First-principles data

Q: What does PBE+D3(BJ) give for Se [P3121] (+2% uniaxial strain along [0001], other dimensions held) (remark: without LO-TO splitting)?
A: The highest-frequency Γ mode without LO–TO splitting is 198 1/cm.
In the lab, unstrained Se (trigonal, P3121) shows a highest zone-centre phonon of 29.5 meV, or 238 cm⁻¹ (A1 mode, Raman).